DFT results

TlMnAs$_3$S$_6$ (P31c), for T = 300 K by r²SCAN → median group velocity v$_g$ of the heat carriers in the direction of maximum thermal conductivity 1.5 km s⁻¹, median lifetime of heat-carrying phonons along the direction of highest thermal conductivity 2.9 ps
Cu$_2$ZnSiSe$_3$S (Cm) by r²SCAN (remark: signs depend on the cell's orientation) → piezoelectric tensor component e$_{11}$ -0.01 C m⁻², piezoelectric tensor component e$_{12}$ 0.03 C m⁻², piezoelectric tensor component e$_{13}$ 0.02 C m⁻², piezoelectric tensor component e$_{15}$ -0.02 C m⁻², piezoelectric tensor component e$_{24}$ 0.05 C m⁻², piezoelectric tensor component e$_{26}$ 0.01 C m⁻²
thallium(III) fluoride (TlF$_3$) (Pnma), n-type carriers by r2SCAN with spin–orbit coupling → (PF/τ)_max (300 K) 2.3 ×10¹⁰ W/(m K² s), (PF/τ)_max (600 K) 6.4 ×10¹⁰ W/(m K² s), (PF/τ)_max (900 K) 12 ×10¹⁰ W/(m K² s)
NaZr2(AsO4)3 (R-3c) by r²SCAN → rms vibrational amplitude of sodium in the c direction at 298 K 0.100 Å, Na RMS displacement ⊥ c at 298 K 0.180 Å, rms vibrational amplitude of zirconium in the c direction at 298 K 0.070 Å, Zr RMS displacement ⊥ c at 298 K 0.074 Å, rms vibrational amplitude of arsenic in the c direction at 298 K 0.088 Å, As RMS displacement ⊥ c at 298 K 0.073 Å
Sr$_2$CdAs$_2$ (Cmc2$_1$), n-type carriers by HSE06 with spin–orbit coupling → absolute Seebeck coefficient S(T = 300 K) at doping level N = 1e+18 cm⁻³ -239 μV/K, absolute Seebeck coefficient S(T = 300 K) at doping level N = 1e+19 cm⁻³ -86 μV/K, absolute Seebeck coefficient S(T = 300 K) at doping level N = 1e+20 cm⁻³ -27 μV/K
Pd$_5$Se$_4$ (P2$_1$/c) by GGA-PBEsol → electron-phonon coupling parameter λ$_{ep}$ 0.26, partial λ of the lowest three phonon branches relative to λ$_{tot}$ 17 %, superconducting transition temperature 0.00 K, T$_c$ (anisotropic) 0.00 K, electronic specific heat coefficient γ including electron-phonon enhancement 10 mJ/(K² mol of formula units), N(E$_F$) for both spins 0.38 per eV per atom
cubic double perovskite Ba$_2$ScTaO$_6$, for T = 600 K by r²SCAN → median free path of the heat carriers 10 nm, median speed of heat-carrying phonons 3.2 km s⁻¹, median relaxation time of heat-carrying phonons 4.1 ps
Sr2Ca2BiSbO (I4mm), at 600 K by r2SCAN+rVV10 → phonon frequency below which 50% of the heat is carried 42 cm-1, phonon frequency below which 90% of the heat is carried 191 cm-1
Cd$_2$OS (I$\bar{4}$2d), n-type carriers by HSE06 with spin–orbit coupling → absolute Seebeck coefficient S(T = 900 K) at doping level N = 1e+18 cm⁻³ -404 μV/K, absolute Seebeck coefficient S(T = 900 K) at doping level N = 1e+19 cm⁻³ -215 μV/K, absolute Seebeck coefficient S(T = 900 K) at doping level N = 1e+20 cm⁻³ -77 μV/K
Eu$_2$VO$_4$ (C2/m) by r2SCAN+U → V–O nearest-neighbor distance 1.88 Å, Eu–O nearest-neighbor distance 2.34 Å
BaYCuTe2Se (Cmcm) by r2SCAN+rVV10 and r2SCAN → α$_e$ 1.03, stabilisation energy of the electron polaron 22 meV, electron-polaron mass m$_{pol}$ 0.56 m0, hole–LO-phonon Fröhlich coupling α$_h$ 1.04, polaron binding energy E$_p$ (holes) 22 meV, hole-polaron mass m$_{pol}$ 0.51 m0
W3MoSe4S4 (P-6m2) by r2SCAN with spin–orbit coupling (remark: The undoped crystal's own electrons and holes change the coefficient by 10 μV/K or more up to 10¹⁹ per cm³ at 900 K, and the second set's often at heavier doping and lower temperature too. Those values hang on the gap, and on giving electrons and holes the same relaxation time. r2SCAN usually makes a gap too narrow. HSE06 gives these bands a gap of 0.96 eV) → S$_a$ (undoped, 600 K) -200 μV/K, S$_a$ (undoped, 900 K) -164 μV/K